DFT results

- otherwise H-covered Si(001)-2×1 with rebonded SB steps, reaction GeCl2(g) → GeCl2* (addition to dangling bonds; the Ge atom bridges the two sites) at two neighbouring rebonded atoms at a step's foot (bare Si and bare Si), 4.73 nm² cell: r2SCAN+rVV10 (remark: one of the step's bonds has already formed) change in zero-point energy on adsorption, before reaction 0.04 eV